{"formula": "RbTaOI2Br2", "sg": "C2", "xc": "MVS", "remark": "doubtful", "mean electron mass [m_e]": 1.36}
{"formula": "Ba2SrH3O3Br3", "sg": "R3, #146", "xc": "DFT-PBEsol", "mean electron mass [m_e]": 0.35}
{"formula": "Rb2CsKAg4S4", "sg": "C2/m, #12", "xc": "DFT-r2SCAN", "mean electron mass [m_e]": 0.15}
{"formula": "Ca3Ta2O8", "sg": "R-3m, #166", "xc": "EV93", "mean electron mass [m_e]": 0.50}
{"formula": "Mg2CuInS4", "sg": "I-42m, #121", "xc": "r²SCAN-L", "mean electron mass [m_e]": 0.23}
{"formula": "Ge4S5O3", "sg": "P1, #1", "xc": "DFT-HSE06", "mean electron mass [m_e]": 0.51}
{"formula": "BaBi2O6", "sg": "P-31m", "xc": "HLE17", "mean electron mass [m_e]": 0.63}
{"formula": "LiBa2AgAs2", "sg": "P-6m2", "xc": "mBJ", "mean electron mass [m_e]": 0.44}
{"formula": "Rb3Tl2InO6", "sg": "C2/m", "xc": "DFT-PBEsol", "mean electron mass [m_e]": 0.27}
{"formula": "AgCd2AlTe4", "sg": "I-42m, #121", "xc": "DFT-r2SCAN", "mean electron mass [m_e]": 0.12}
{"formula": "PBiO5", "sg": "C2/c, #15", "xc": "DFT-r2SCAN", "mean electron mass [m_e]": 1.03}
{"formula": "LaY3Se8", "sg": "Cm, #8", "xc": "WC", "mean electron mass [m_e]": 0.95}